Simulation summary

crystal & symmetry & system & theory & remark & result & lab value \\
\hline
diamond cubic Si & Fd-3m & interstitial Fe, net spin 3 μB at charge +1 and 2 μB at charge 0 & DD-r²SCAN & this level is far from its measurements & (1+/0) CTL above the VBM 0.51 eV; (1+/0) CTL below the CBM 0.64 eV & Si (Fd-3m): defect level above the valence band 0.38 eV (for Fe, donor (0/+), interstitial), defect level below the conduction band 0.8 eV (for Fe, donor (+/0), interstitial) \\
near-interface N-Si2 dangling bond in the Si3N4/Si(001) system & - & 0.1 Å into the amorphous Si3N4 from interface 1, total charge +1, reaction: N-H → bare N + H in a nearby bond & HSE06 + transition-state theory with a kT/h prefactor & one path at one site in one model; a carrier stays in the bands, so the reacting atoms have another charge; not checked against measurements & log10 k_f (k_f in s⁻¹, ZPE-corrected) at 125 °C -17.0; log10 k_f (k_f in s⁻¹, ZPE-corrected) at 400 °C -4.5; log10 of the ZPE-corrected reverse rate constant in s⁻¹ at 125 °C 4.3; log10 of the ZPE-corrected reverse rate constant in s⁻¹ at 400 °C 8.0 & - \\
gas-phase DEA channel B(SiCl3)Cl2 + e⁻ → BCl2⁻ + SiCl3 & - & - & PBE0-D3(BJ)//ωB97X-D3(BJ) & not checked against measurements & 0 K thermochemical limit for the reaction 2.43 eV & - \\
amorphous form of InGaZnO4 & - & Zn atom (bonded to 4 O; 3.24 Å from the defect) at an O vacancy holding one H (charge -1; as H on metal; the missing O was bonded to 2 Ga and 1 Zn; nearest metals Ga at 1.6 Å, Zn at 1.6 Å, Ga at 1.9 Å, Zn at 3.6 Å and Ga at 3.8 Å) & LAK on r²SCAN geometries & such values missed their lab check; a learned potential made the glass; metals trap two of the electrons, and in HSE06 such forms are almost never as stable as charge +1; includes a lasting rearrangement of the glass & ⁶⁷Zn NQCC (C_Q) 30.8 MHz & - \\
the reaction AlH(CH3)2I* → AlH(CH3)I* + CH3* on Al-terminated Al3Ta(110) & - & - & rev-vdW-DF2 & this method missed its lab check & activation energy (E_a) relative to the adsorbed reactant state 0.67 eV & - \\
amorphous mixed oxide of indium, gallium and zinc in the atomic proportions 2:2:1 & - & Ga atom (bonded to 4 O at 1.84 to 1.95 Å), quenched sample no. 7, free of defects & r²SCAN with semicore states & such values missed their lab check; a learned potential made the glass & ⁷¹Ga quadrupole coupling C_Q (eQV_zz/h) 19.9 MHz & - \\
the reaction Rh(CH2CHCH2)2* + O* → Rh(CH2CHCH2)(CH2CHCH)* + OH* on Rh(211) & - & - & optB88-vdW//rev-vdW-DF2 & this method puts whole depositions too far uphill & reaction energy with each species adsorbed separately -0.25 eV & - \\
PH3 adsorbed on a freestanding MoS2 monolayer with one S vacancy per 16 top-layer S sites & - & associative (non-dissociative) adsorption at 0.72 nm⁻² & rev-vdW-DF2//r²SCAN+rVV10 & not checked against measurements & adsorption energy (negative if bound) -0.24 eV & - \\
amorphous SiO2 surface with 4.1 OH groups per nm² & - & band of the rock of CH2 bonded to C and N (mixed with the rock of CH3 bonded to C; the lower in wavenumber of 2 such; 3 modes per cell) at the reacting site after the step O-H* + Hf(NEtMe)4 → O-Hf(NEtMe)3* + HNEtMe, lateral cell size 1.5 nm² & r²SCAN+rVV10 & such values missed their lab check in r2SCAN+rVV10; one small patch, and a learned potential made the glass; the product may have lower forms & ν̃_harm of the band's lowest-wavenumber component 795 1/cm; harmonic wave number of the uppermost mode in the band 812 1/cm & - \\
bare Mo(110) & - & reaction Ru(PhEt)(Et-chd) → C16H21Ru* + H* (by C-H scission; Ru(PhEt)(Et-chd) = (1-ethyl-1,4-cyclohexadiene)(ethylbenzene)ruthenium), 1.12 nm² cell & r²SCAN+rVV10 & this method missed its lab check on barriers; crowded by its periodic images; the adsorbed molecule has a nearly broken bond & activation barrier relative to the adsorbed state 0.43 eV & - \\
gas-phase reaction SiCl3(CH2CH2CH3) + SiH(OSiH3)3 → SiHCl2(CH2CH2CH3) + SiCl(OSiH3)3 & - & second reactant: a molecular model of a hydride; surface modeled: silica & PW6B95-D3(BJ)//ωB97X-D3(BJ) & not checked against measurements & enthalpy of activation at 298 K (singlet pathway, from separated reactants) 152.7 kJ/mol & - \\
gas-phase negative ion formation via e⁻ + AlH2(SiH3) → AlH(SiH3)⁻ + H & - & - & r²SCAN-D4//ωB97X-D3(BJ) & not checked against measurements & 0 K thermochemical limit for the reaction 1.96 eV & - \\
the gas-phase dissociative electron attachment e⁻ + SbClBr2 → SbClBr⁻ + Br & - & - & CCSD(T)//ωB97X-D3(BJ) & not checked against measurements; a ground state's spin is unsure & 0 K thermochemical limit for the reaction 0.83 eV & - \\
bare Ru(0001) slab & - & H2O adsorbed on a full inhibitor layer of (dimethylamino)trimethylsilane (bound by SiMe3(NMe2) → SiC5H14N* + ½ H2; 1.9 per nm²), lateral cell area: 1.57 nm² & optB88-vdW//r²SCAN+rVV10 & r2SCAN+rVV10 missed its lab check on layers' densities and losses & molecular adsorption energy, E(surface + molecule) − E(surface) − E(molecule) -0.41 eV & - \\
the reaction TaCl5* + H* → TaCl4* + HCl* on Si-terminated TaSi2(10-12) & - & - & harmonic transition-state theory on rev-vdW-DF2 & this method missed its lab check on barriers & log10 of the forward reaction rate per site in s⁻¹ at unit coverages and 200 °C -2.9; log10 of the forward reaction rate per site in s⁻¹ at unit coverages and 300 °C 0.0; log10 of the forward reaction rate per site in s⁻¹ at unit coverages and 400 °C 2.1; log10(k_rev/s⁻¹) at 300 °C, per site at unit coverages 6.7 & - \\
NH2CH2CH2NH adsorbed on the Al/Ni-terminated NiAl(110) surface & - & - & rev-vdW-DF2 & - & net QTAIM charge on the adsorbate -0.75 e; work function change upon adsorption at one adsorbate per 0.94 nm² -1.41 eV; highest harmonic vibrational frequency of the adsorbate 3350 1/cm & - \\
Zr-substituted perovskite SrTiO3 (1 Zr on Ti sites per 4 formula units) & - & (001)-oriented film under -3% epitaxial strain, P4 symmetry, pseudocubic axes a ≤ b, monodomain at 0 K and fixed strain & DFT (LDA) & the same calculation in r2SCAN+rVV10 missed its lab check; for one orientation of the dopants; the cell is polar, so this may be a frozen ferroelectric's response; omits the quantum motion that keeps real SrTiO3 non-polar & average static dielectric constant 53.9; static out-of-plane permittivity 40.1; static dielectric constant ε_0 in the a direction 60.8; static ε_r along b 60.8; static dielectric tensor component ε_cc 40.1 & - \\
loss of one F atom from adsorbed SiF2CH3 to the W(110) surface, leaving SiFCH3* and F* & - & - & rev-vdW-DF2 & not checked against measurements & reaction energy with each species adsorbed separately 0.16 eV & - \\
AbC AcB-stacked antiparallel bilayer PtS2 & - & P_⊥ = 4 GPa, sites bottom → top, anions uppercase & rev-vdW-DF2 & not checked against measurements; sensitive to the choice of valence shells & d_int (distance between the layers' facing atomic planes) 2.448 angstrom & - \\
a single Cu adatom on hydroxylated monoclinic HfO2(-111), with 2.3 terminal OH and 2.3 bridging OH per nm² & - & unreacted with the surface & DFT-PBEsol & the same calculation in r2SCAN+rVV10 missed its lab check & −E_ads, relative to the free atom (positive for stable adsorption) 1.21 eV & - \\
reaction Ir(MeCp)(chd)* → Ir(cyclo[CH2CHCHCHCHCH])(MeCp)* + H* on Ir(111) & - & chd: 1,3-cyclohexadiene & harmonic transition-state theory on RPBE//rev-vdW-DF2 & the reactant is unbound in this method, so this means little & base-10 logarithm of the forward reaction rate constant in s⁻¹ at 200 °C 13.0; base-10 logarithm of the forward reaction rate constant in s⁻¹ at 300 °C 13.1; base-10 logarithm of the forward reaction rate constant in s⁻¹ at 400 °C 13.1 & - \\
polar Pca2₁ phase of HfO2 with 6.25 cat.% La and 6.25 cat.% Ta & - & (001) film, 0% biaxial strain, Hf28La2Ta2O64 SQS cell, single domain, axis 1 = long axis, axis 3 ∥ P (fluorite reference) & DFT-PBEsol & not checked against measurements & d33,eff of a clamped film along the film normal -4.09 pm/V & - \\
indium gallium oxide (amorphous, 3 In per 1 Ga) & - & In atom (bonded to 5 O at 2.08 to 2.18 Å), quenched sample no. 4, free of defects & LAK on r²SCAN geometries & such values missed their lab check, which had only other elements; a learned potential made the glass & ¹¹⁵In C_Q 181 MHz & - \\
the gas-phase oxidative addition Ir(C2H4)Cp + CH3CH2I → Ir(C2H4)(C2H5)CpI & - & - & ωB97X-D3(BJ) & - & Ir Hirshfeld charge (first reactant) 0.16 e; separation between the C and I atoms of the second reactant's reacting bond 2.13 angstrom; MBO of the reacting C–I bond in reactant 2 1.03; Hirshfeld atomic charge of C at the reaction center in reactant 2 -0.08 e & - \\